First-principles data

r²SCAN run on CsO₄RbRe in I-4, no. 82 finished: crystallographic density Dx = 3.803 g/cm³, mean nearest-neighbour distance = 2.109 angstrom, lattice parameter a = 6.848 angstrom, cell length c = 8.724 angstrom, mean Re-site bond distance (CN = 4) = 1.791 angstrom
r²SCAN run on HfGe in Immm finished: crystallographic density Dx = 10.99 g/cm³, mean nearest-neighbour distance = 2.687 angstrom, lattice parameter a = 3.170 angstrom, unit-cell parameter b = 5.675 angstrom, cell length c = 8.436 angstrom, mean Hf-site bond distance (CN = 6) = 2.808 angstrom
r²SCAN run on TaTiW₆ in P4/mmm, no. 123 finished: crystallographic density Dx = 17.25 g/cm³, mean nearest-neighbour distance = 2.748 angstrom, lattice parameter a = 4.490 angstrom, cell length c = 6.360 angstrom, mean Ti-site bond distance (CN = 8) = 2.746 angstrom
GGA-PBEsol run on GeNi in Pm-3m, no. 221 finished: crystallographic density Dx = 8.670 g/cm³, mean nearest-neighbour distance = 2.537 angstrom, lattice parameter a = 2.930 angstrom, mean Ge-site bond distance (CN = 12) = 2.668 angstrom